{"compound": "tetracalcium phosphate (Ca₄O(PO₄)₂)", "method": "DFT (r2SCAN)", "shear modulus [GPa]": 45, "Young's modulus [GPa]": 115}
{"compound": "Ba₃C₅F₂La₂O₁₅", "space_group": "C2/m", "method": "DFT (r2SCAN)", "shear modulus [GPa]": 33, "Young's modulus [GPa]": 87}
{"compound": "Ag2MoO4", "space_group": "P-1", "method": "DFT (r2SCAN)", "shear modulus [GPa]": 15, "Young's modulus [GPa]": 41}
{"compound": "GaP₁₅Pd₄₈", "space_group": "Cm", "method": "DFT (r2SCAN)", "shear modulus [GPa]": 32, "Young's modulus [GPa]": 90}
{"compound": "CaZr2Rh3", "space_group": "P4/mmm", "method": "DFT (r2SCAN)", "shear modulus [GPa]": 44, "Young's modulus [GPa]": 117}
{"compound": "AuLa₂", "space_group": "Pnma", "method": "DFT (r2SCAN)", "shear modulus [GPa]": 15, "Young's modulus [GPa]": 40}
{"compound": "AcMg₃Zn₂", "space_group": "P6/mmm", "method": "DFT (r2SCAN)", "shear modulus [GPa]": 29, "Young's modulus [GPa]": 72}
{"compound": "In₂Nb₅", "space_group": "C2/m", "method": "DFT (r2SCAN)", "shear modulus [GPa]": 55, "Young's modulus [GPa]": 147}